crystal & symmetry & case & functional & surface energy [J/m2] \\
\hline
Ti3Nb13 & Amm2 & (111) surface & r2SCAN & 2.13 \\